crystal & space group & system & method & result \\
\hline
TaNbMo₂ & P2/m & - & SevenNet-l3i5 (machine-learned potential) & compression modulus 222 GPa \\
BaSrHfZrO₆ & P2/m & at 8 GPa & DFT-r2SCAN & direction-averaged hole mass m_h (harmonic mean) 1.241 m0 \\